DFT results

[DFT-PBEsol] Pd5AuIn6 (space group #10): volume = 18 Å³ per atom
[DFT-r2SCAN] Ti5V7 (space group #164), (10-10) surface, t_film = 4.3 Å: density of states within about 0.2 eV of the Fermi level = 1.557 states/eV per atom
[PET-OMat-S (machine-learned potential)] MgHf2Ir3 (space group #123): volume = 17 Å³ per atom
[PBEsol+DMFT] IrCo2Ga (space group #216), (110) surface, t_film = 8.2 Å: largest lasting moment of a d shell in the paramagnet = 1.816 μB, largest instantaneous moment of a d shell = 1.998 μB, mass enhancement of the quasiparticles = 4.971
[DFT-r2SCAN] Ba2Cu3O5 (space group #65), neutral oxygen vacancy defect (Vac_{O}) (site 3 of 3), 50-atom supercell: density of states within about 0.4 eV of the Fermi level = 0.251 states/eV per atom
[DFT (LDA)] LaAg3Sb2 (space group P-3m1), neutral Sb-on-Ag antisite (6-fold site), 36-atom cell, from the pure elements (remark: doubtful: it includes the strain energy of another functional's geometry): formation energy = 1.1 eV
[TM] TiSnSe4 (space group #2), hafnium substitutional on tin (Hf_{Sn}), 1-in-4 replacement (remark: doubtful: it includes the strain energy of another functional's geometry): substitution energy = -2.9 eV
[HSEsol] Y6GaBi2 (space group #157): density of states within about 0.4 eV of the Fermi level = 1.017 states/eV per atom
[DFT-r2SCAN] KLaNb2O6 (space group I-42m), (100) surface, 11.3 Å film: mean distance to the nearest neighbour = 2.091 Å, distance between the film's outermost nuclei = 10.52 Å, shortest distance between two atoms = 1.899 Å
[DFT (LDA)] ScInTe3 (space group #36), two-dimensional (2D) nanosheet, 2 monolayers: ionization potential = 5.3 eV
[HSE06+D3] gallium(III) sulfide (space group #36), two-dimensional (2D) nanosheet, 2 monolayers: calculated smallest direct gap = 2.960 eV [measured: bulk Ga2S3 (Cc): band gap = 3.2 eV]
[DFT-r2SCAN] CdSnZn2Te4 (space group #82), (100) surface, t_film = 16.3 Å: calculated band gap = 1.1 eV
[DFT-PBEsol] ScHfPtPd (space group #216), neutral platinum-on-hafnium antisite defect (Pt_{Hf}), 32-atom supercell: density of states within about 0.4 eV of the Fermi level = 0.650 states/eV per atom
[r2SCAN+D3(BJ)] MoSTe (space group #59), two-dimensional (2D) nanosheet, 2 monolayers: electron affinity = 4.1 eV
[DFT-r2SCAN] La2Cu2Al5Ga (space group #38): transverse speed of sound in a polycrystal = 3.382 km/s, elastic Debye temperature = 414.4 K
[DFT-r2SCAN] ScInN2 (space group #1), titanium substitutional on scandium (Ti_{Sc}) (site 3 of 3), 1-in-6 replacement: lattice constant a = 3.544 Å, lattice constant b = 5.515 Å, lattice constant c = 9.343 Å, mean distance from the doped site to its 4 nearest neighbours = 1.954 Å, change in volume per atom = -0.477 %
[PBEsol+SOC] cerium gallate (space group #62), (001) surface, t_film = 8.1 Å: net magnetic moment = 0.1 μB per atom
[PBEsol+SOC] HoAu2 (space group #139), (100) surface, t_film = 3.7 Å: surface energy = 1.4 J/m²
[DFT-PBEsol] InGaAlP3 (space group #36), (110) surface, t_film = 11.6 Å: electron affinity = 3.9 eV
[HSEsol+SOC] Au2Sn3 (space group #167), (10-11) surface, t_film = 5.9 Å (remark: doubtful: it includes the strain energy of another functional's geometry): surface energy = 0.5 J/m²
[DFT-PBEsol] ZrTi3Nb2Sb2 (space group #107): density of states within about 0.4 eV of the Fermi level = 0.770 states/eV per atom, shear modulus (Hill average) = 67.06 GPa, Young's modulus (Hill average) = 172.8 GPa, highest zone-centre vibration of the computed cell = 248.7 cm⁻¹, energy of mixing from Ti2NbSb and Zr2NbSb in the P4/mmm structure = 24.84 meV/atom, Poisson's ratio (Hill average) = 0.288
[r2SCAN+SOC] SrInClBr2 (space group #11), (010) surface, t_film = 7.1 Å: electron affinity = 1.9 eV
[DD-r2SCANH] WMoS3Te (space group #160), neutral tellurium vacancy defect (Vac_{Te}), 54-atom supercell: calculated widest gap near the Fermi level = 0.814 eV, calculated gap between filled and empty levels = 0.814 eV
[rev-vdW-DF2] β-dichromium nitride, boron substitutional on nitrogen (B_{N}) (site 1 of 2), dopant: B, 16.7%: density of states within about 0.4 eV of the Fermi level = 1.120 states/eV per atom